First-principles data

| compound | symmetry | system | theory | remark | result |
|---|---|---|---|---|---|
| CaEuFe4Si4 | Cmmm | -1% biaxial strain in the (010) plane | SCAN+rVV10 | - | spin polarisation of the electronic states near the Fermi level -6.63 %; maximum spin magnetic moment on a single atom 6.458 μ_B |
| sodium lithium oxide (NaLi3O4) | P-1 | P-1-type order, 56% pairs of dissimilar atoms | SevenNet-0+D3(BJ) (machine-learned potential) | - | B_0 54 GPa |
| Tl2MnSiS4 | I-42m | - | HSE | - | volumetric mass density 5.259 g cm⁻³; average distance from each atom to its closest neighbor 2.439 Å; cell length a 7.869 Å; c 6.323 Å; average of the 2 shortest interatomic distances from the S site 2.310 Å |
| NbRhCu2Ni2 | Imm2 | - | PET-OMat-S (machine-learned potential) | - | mean atomic volume 12.6 Å3/atom |
| SnSiP2 | I-42d | - | PET-MAD-S 1.6 (machine-learned potential) | without LO-TO splitting | maximum zone-center phonon frequency (no LO-TO splitting) 484 cm-1 |
| manganese rhodium telluride (MnRhTe) | F-43m | - | SevenNet-l3i5 (machine-learned potential) | - | E_form -0.30 eV per atom |
| Pb4Zn2Se5Te | P3m1 | - | GGA-PBEsol | - | calculated band gap 0.35 eV |
| intermetallic MnMo7 | P4/mmm | - | v2-sregTM | doubtful: the run may have ended in a false, metastable or unconverged electronic or spin state | total magnetic moment per atom 0.22 μB/atom |
| Ba4Si2N4Br2ICl | P1 | - | B3LYP | - | calculated minimum direct band gap 4.189 eV |
| Fe3Co3Pd2 | P4mm | at 6 GPa | MACE-MPA-0 (machine-learned potential) | - | mean atomic volume 12.3 Å3/atom |
| sodium niobium vanadium sulfide (Na2NbVS4) | P-6m2 | - | r²SCAN | without LO-TO splitting | maximum zone-center phonon frequency (no LO-TO splitting) 429 cm-1 |
| PbCd3S2Se2 | R3m | - | LAK | - | calculated minimum direct band gap 1.818 eV |